{"formula": "TlO4Cl", "sg": "F-43m", "case": "+1.5% equibiaxial strain in (110)", "xc": "r2SCAN", "remark": "doubtful", "average electron effective mass [mₑ]": 0.81}